[PBEsol] HfAg2 (space group P4/nmm), at 5 GPa: electronic DOS in a window of about ±0.2 eV centered on the Fermi energy = 0.356 states/eV per atom